compound	space group	case	theory	remark	result
Au1 Ga6 Y1	P4/mmm	-	PBEsol	-	density of states within about 0.4 eV of the Fermi level 0.260 states/eV per atom
L21 ScAu$_{2}$Al	-	neutral Al-on-Sc antisite defect, cell size N$_{atoms}$ = 32	HISS	-	density of states within about 0.4 eV of the Fermi level 0.315 states/eV per atom
Hf1 Te6 Ti2	P-31m	-	rev-vdW-DF2	-	density of states within about 0.4 eV of the Fermi level 0.515 states/eV per atom; energy of mixing from TiTe2 and HfTe2 in the P-3m1 structure 9.210 meV/atom
hexagonal titanium diboride	-	-	LDA	-	density of states within about 0.4 eV of the Fermi level 0.142 states/eV per atom
S4 Sn1 V1	Imma	neutral vacant Sn site, cell size N$_{atoms}$ = 36	PBEsol	-	density of states within about 0.4 eV of the Fermi level 0.476 states/eV per atom; spin polarisation near the Fermi level 15.38 %; net spin moment of the cell 1.308 μB; largest spin moment on one atom 0.591 μB
La4 Pd1 Zn1	P4/mcc	In substituting for Pd, 1/4 substitution	PBEsol	-	density of states within about 0.4 eV of the Fermi level 1.342 states/eV per atom
Ag1 Mg4 Pd5 Pt2	C2/m	-	PBEsol	-	density of states within about 0.4 eV of the Fermi level 0.443 states/eV per atom; energy of mixing from Mg2PtPd3 and Mg2PtAg3 in the Cmmm structure -8.334 meV/atom
Nb1 O8 Ti1 W2	Pmm2	-	TM	-	density of states within about 0.4 eV of the Fermi level 0.445 states/eV per atom
Co2 Ge4 Nb1 Ni2 W3	Pm	-	r2SCAN	-	density of states within about 0.4 eV of the Fermi level 0.599 states/eV per atom; energy of mixing from NbW3Ni4Ge4 and NbW3Co4Ge4 in the Pm structure 11.21 meV/atom
Au6 Mg1 Zr1	C2/m	Hf substituting for Zr, 1/4 substitution	HSE06	-	density of states within about 0.4 eV of the Fermi level 0.281 states/eV per atom
Ge1 S1 Y1	I4/mmm	-	r²SCAN+rVV10	-	density of states within about 0.4 eV of the Fermi level 0.334 states/eV per atom
Bi2 Pt3 Se2	I2$_{1}$3	Sn substituting for Pt, 1/12 substitution	AM05	-	density of states within about 0.4 eV of the Fermi level 0.321 states/eV per atom
Hf1 Pd5 Zn1	P4/mmm	-	rVV10+SOC	-	density of states within about 0.4 eV of the Fermi level 0.577 states/eV per atom
Ag7 Au3 Zn1	P3	neutral vacant Ag site (next to 7 Ag, 2 Au and 2 Zn), cell size N$_{atoms}$ = 33	LDA	-	density of states within about 0.4 eV of the Fermi level 0.257 states/eV per atom
NbN (niobium(III) nitride)	P-62m	Ti substituting for Nb (3-fold site), 1/18 substitution	r²SCAN+SOC	-	density of states within about 0.4 eV of the Fermi level 0.101 states/eV per atom
Au1 In2	Fm-3m	Mo substituting for Au, 1/8 substitution	r2SCAN	-	density of states within about 0.4 eV of the Fermi level 0.381 states/eV per atom
MgScCo4B4	P4/mmm	-	PBEsol	-	density of states within about 0.4 eV of the Fermi level 0.432 states/eV per atom
Ce1 Pd1 Sb2	P4/nmm	-	HSE06	-	density of states within about 0.4 eV of the Fermi level 0.700 states/eV per atom
As1 Pd2 Si1 Sr1	I4mm	neutral Pd self-interstitial, cell size N$_{atoms}$ = 25	HSE06	-	density of states within about 0.4 eV of the Fermi level 0.345 states/eV per atom
Ca2Pt4ZnSi3	P-4m2	neutral Pt vacancy (site 2 of 3), 40-atom cell	PBEsol	-	density of states within about 0.4 eV of the Fermi level 0.487 states/eV per atom
Zn1 Zr5	P4/mmm	In substituting for Zn, doped with 11.1% indium	PBEsol	-	density of states within about 0.4 eV of the Fermi level 1.140 states/eV per atom
Fe2 In3 Sr1	Cmcm	-	PBEsol	not the ground state	density of states within about 0.4 eV of the Fermi level 0.885 states/eV per atom; spin polarisation near the Fermi level -45.91 %; largest spin moment on one atom 2.195 μB
Co1 Ru1 Si3 V1	R3m	-	AM05	-	density of states within about 0.4 eV of the Fermi level 0.616 states/eV per atom
Co1 Fe1 Sn4	I422	neutral Sn-on-Fe antisite defect, cell size N$_{atoms}$ = 24	r2SCAN	-	density of states within about 0.4 eV of the Fermi level 0.529 states/eV per atom; spin polarisation near the Fermi level -16.51 %; largest spin moment on one atom 2.672 μB
B4 Mo1 U1	Cmmm	-	TM	-	density of states within about 0.4 eV of the Fermi level 0.723 states/eV per atom; spin polarisation near the Fermi level 18.07 %; largest spin moment on one atom 0.865 μB
Ge1 Si5 Ti2 V8	P1	neutral vacant Ti site, cell size N$_{atoms}$ = 32	HSE06	-	density of states within about 0.4 eV of the Fermi level 0.490 states/eV per atom
Ag6InAl	P4/mmm	-	PBEsol+D3(BJ)	-	density of states within about 0.4 eV of the Fermi level 0.309 states/eV per atom
Bi1 Ca2 In1 N1	P4/mmm	neutral vacant N site, cell size N$_{atoms}$ = 30	PBEsol	-	density of states within about 0.4 eV of the Fermi level 0.201 states/eV per atom
Al1 Ga4 La5	P4/mmm	neutral Ga-on-Al antisite defect, cell size N$_{atoms}$ = 40	r2SCAN	-	density of states within about 0.4 eV of the Fermi level 0.559 states/eV per atom
B1 Ga2 Ru2 Y1	P4/mmm	-	r2SCAN	-	density of states within about 0.4 eV of the Fermi level 0.337 states/eV per atom
Al4 Co1 Fe2	I4/mmm	In substituting for Al, 1/16 substitution	optPBE-vdW	doubtful: the average over energy may be far from the value at the Fermi level itself, and can even change the other way	density of states within about 0.4 eV of the Fermi level 0.738 states/eV per atom
Pt2 Si3 Y3	Cmcm	-	HISS	-	density of states within about 0.4 eV of the Fermi level 0.218 states/eV per atom